| Formula | Case | Theory | Remark | Onset temperature of the ALD window in a scan from 50 to 400 °C [°C] |
|---|---|---|---|---|
| thermal Ru ALD on Ru(10-15) using (ethylbenzene)(1,3-butadiene)Ru(0) and N<sub>2</sub>H<sub>4</sub> | doses: 10 Pa for 2 s then 100 Pa for 10 s, with 5 s purges, PhEt: ethylbenzene | a mean-field microkinetic model on RPBE//rev-vdW-DF2 (worse than guessing on published processes) | this model missed its lab check; every site acts as a step edge in the model; the precursor already loosens a ligand as it lands; the model has no sink for the precursor's carbon, so any that stays limits growth | 275 |